Computed values

| Formula | System | Method | Remark | Log10 of the equilibrium fractional coverage by the intact molecule, ignoring reactions (250 °C) |
|---|---|---|---|---|
| methylated amorphous SiO2 (a model of SiOCH), with 2.8 Si-CH3 and 1.4 OH per nm² | triethylaluminium adsorbed, 1.45 nm² cell, gas at 10 Pa | transition-state theory on optB88-vdW//r2SCAN+rVV10 | not checked against measurements; one patch of a glass that a learned potential made; the slab may have a lower form | -4.3 |
| a-HfO2 slab with 6.7 surface OH per nm² | tricarbonyl(trimethylenemethane)ruthenium adsorbed on a full inhibitor layer of acetic acid (bound by AcOH + OH* → C2H3O2* + H2O; 6.7 per nm²), less one molecule per cell,, 1.19 nm² cell, gas at 10 Pa | transition-state theory on r2SCAN+rVV10 | not checked against measurements; one patch of a glass that a learned potential made; with estimated vibrations | -9.5 |